Calculated properties

| crystal | space group | case | functional | remark | result |
|---|---|---|---|---|---|
| 4H-SiC | P6_3mc | Au_{i} center, net spin moment: 1 μB for charge 0, 0 μB for charge -1, metastable defect configuration for charge 0 | r²SCAN + one-dimensional multiphonon theory with HSE06 coupling | one charge is never the lowest (negative U); such values missed their lab check badly, and real capture can be far faster | electron-capture cross section of the 0 charge state at 300 K, direct multiphonon process 2.6e-15 cm² |
| beta-Si3N4 | P63/m | interstitial Si, net spin 1 μB at charge +3 and 0 μB at charge +2, in a metastable form at charge +2 | DD-r²SCAN + one-dimensional multiphonon theory with HSE06 coupling | the repulsion is overstated; such values missed their lab check badly, and real capture can be far faster | hole trapping cross-section at 300 K, direct multiphonon mechanism, trap charge +2 before capture 1.3e-23 cm² |
| Si | - | Zn_{Si} center, M_tot = 1 μ_B at q = -1, M_tot = 0 μ_B at q = -2 | HSE06 + one-dimensional multiphonon theory | the carrier changes its orbital on the way; this level is far from its measurements; from an extrapolated curve; other routes probably dominate; such values missed their lab check badly, and real capture can be far faster | hole trapping cross-section at 300 K, direct multiphonon mechanism, trap charge -2 before capture 2.2e-18 cm²; hole trapping cross-section at 150 K, direct multiphonon mechanism, trap charge -2 before capture 1.7e-19 cm²; hole trapping cross-section at 450 K, direct multiphonon mechanism, trap charge -2 before capture 1.7e-17 cm²; Cp (300 K, direct multiphonon capture, defect charge q = -2 before capture) 3.5e-11 cm³/s; apparent activation energy Eσ for hole capture at charge -2, from the cross-section near 300 K 0.12 eV |
| low quartz (SiO2) | - | Be_{Si} center, M_tot = 0 μ_B at q = 0, M_tot = 1 μ_B at q = -1 | HSE06 + one-dimensional multiphonon theory | the spin is unsure; a lower electronic state was found; one vibration describes it poorly; from an extrapolated curve; such values missed their lab check badly, and real capture can be far faster | electron-capture cross section of the 0 charge state at 300 K, direct multiphonon process 5.2e-18 cm²; electron-capture cross section of the 0 charge state at 150 K, direct multiphonon process 5.6e-18 cm²; electron-capture cross section of the 0 charge state at 450 K, direct multiphonon process 5e-18 cm²; Cn (300 K, direct multiphonon capture, defect charge q = 0 before capture) 8.6e-11 cm³/s; thermal activation energy of σn near 300 K, electron capture at q = 0 0.00 eV |
| AlN | - | Vac_{Al}–Be_{Al} complex, M_tot = 2 μ_B at q = +2, M_tot = 1 μ_B at q = +1 | DD-r²SCAN + one-dimensional multiphonon theory with HSE06 coupling | the same atoms are lower as another defect; such values missed their lab check badly, and real capture can be far faster | hole trapping cross-section at 300 K, direct multiphonon mechanism, trap charge +1 before capture 7.1e-19 cm² |
| m-HfO2 | - | Au_{Hf} center, M_tot = 1 μ_B at q = -2, M_tot = 0 μ_B at q = -3 | HSE06 + one-dimensional multiphonon theory | it has rearranged away from the named sites; the carrier changes its orbital on the way; one vibration describes it poorly; the host also self-traps holes; from an extrapolated curve; near or past the s-wave limit, so it only shows fast capture; depends on where the coupling is taken; such values missed their lab check badly, and real capture can be far faster | hole trapping cross-section at 300 K, direct multiphonon mechanism, trap charge -3 before capture 8.3e-14 cm²; hole trapping cross-section at 150 K, direct multiphonon mechanism, trap charge -3 before capture 6.3e-14 cm²; hole trapping cross-section at 450 K, direct multiphonon mechanism, trap charge -3 before capture 1.1e-13 cm²; Cp (300 K, direct multiphonon capture, defect charge q = -3 before capture) 5.5e-07 cm³/s; apparent activation energy Eσ for hole capture at charge -3, from the cross-section near 300 K 0.02 eV |
| bixbyite In2O3 | Ia-3 | vacancy of In, on the In site with 6 O neighbours at a mean 2.19 Å, net spin 2 μB at charge +1 and 1 μB at charge 0 | DD-r²SCAN + one-dimensional multiphonon theory with HSE06 coupling | the same atoms are lower as another defect; other routes probably dominate; depends on where the coupling is taken; such values missed their lab check badly, and real capture can be far faster | electron-capture cross section of the +1 charge state at 300 K, direct multiphonon process 1.4e-16 cm² |
| sapphire (Al2O3) | - | Sb_{Al} center, M_tot = 1 μ_B at q = +1, M_tot = 0 μ_B at q = 0 | r²SCAN + one-dimensional multiphonon theory with HSE06 coupling | one charge is never the lowest (negative U); such values missed their lab check badly, and real capture can be far faster | hole trapping cross-section at 300 K, direct multiphonon mechanism, trap charge 0 before capture 2.5e-21 cm² |
| GaN | - | H_{i}–Vac_{N} complex, M_tot = 1 μ_B at q = +1, M_tot = 0 μ_B at q = 0 | HISS + one-dimensional multiphonon theory with HSE06 coupling | one charge is never the lowest (negative U); such values missed their lab check badly, and real capture can be far faster | hole trapping cross-section at 300 K, direct multiphonon mechanism, trap charge 0 before capture 2.3e-20 cm² |
| β-Ga2O3 | C2/m | Cr_{Ga} center, 6-coordinate Ga site, mean Ga–O bond length 2.00 Å, spin-only moments 2 μB (charge +1) and 3 μB (charge 0) | HISS + one-dimensional multiphonon theory with HSE06 coupling | the host also self-traps holes; such values missed their lab check badly, and real capture can be far faster | hole trapping cross-section at 300 K, direct multiphonon mechanism, trap charge 0 before capture 5.5e-16 cm² |
| InGaZnO4 | P2/m | S_{O} center, ordered cation arrangement, at the O site with 1 Ga and 3 In nearest neighbours, mean distance 2.15 Å, net magnetization 0 μB in charge state +6 and 1 μB in charge state +5, metastable structure in charge state +6 | HISS + one-dimensional multiphonon theory with HSE06 coupling | it has rearranged away from the named sites; the same atoms are lower as another defect; one charge is never the lowest (negative U); an unsure charge correction; the carrier changes its orbital on the way; from an extrapolated curve; near or past the s-wave limit, so it only shows fast capture; such values missed their lab check badly, and real capture can be far faster | electron-capture cross section of the +6 charge state at 300 K, direct multiphonon process 1.5e-12 cm² |
| zinc-blende Si0.5Ge0.5 | F-43m | Ta_{Si} center, ordered-alloy cell, spin magnetization 0 μB with defect charge +1 and 1 μB with defect charge 0, defect charge +1 taken in a metastable atomic arrangement | HSE06 + one-dimensional multiphonon theory | other routes probably dominate; such values missed their lab check badly, and real capture can be far faster | hole trapping cross-section at 300 K, direct multiphonon mechanism, trap charge 0 before capture 1.1e-19 cm²; hole trapping cross-section at 150 K, direct multiphonon mechanism, trap charge 0 before capture 9.7e-20 cm²; hole trapping cross-section at 450 K, direct multiphonon mechanism, trap charge 0 before capture 1.1e-19 cm²; Cp (300 K, direct multiphonon capture, defect charge q = 0 before capture) 1.8e-12 cm³/s; apparent activation energy Eσ for hole capture at charge 0, from the cross-section near 300 K 0.00 eV |
| A-type La2O3 | - | Zn_{La} center, M_tot = 1 μ_B at q = 0, M_tot = 0 μ_B at q = -1 | r²SCAN + one-dimensional multiphonon theory with HSE06 coupling | the same atoms are lower as another defect; the host also self-traps holes; from an extrapolated curve; near or past the s-wave limit, so it only shows fast capture; such values missed their lab check badly, and real capture can be far faster | hole trapping cross-section at 300 K, direct multiphonon mechanism, trap charge -1 before capture 7.7e-16 cm² |
| Ge | - | H_{i}–C_{Ge} complex, net spin moment: 1 μB for charge 0, 0 μB for charge -1, metastable defect configuration for charge 0 | HISS + one-dimensional multiphonon theory with HSE06 coupling | it has rearranged away from the named sites; from an extrapolated curve; such values missed their lab check badly, and real capture can be far faster | electron-capture cross section of the 0 charge state at 300 K, direct multiphonon process 1.8e-15 cm² |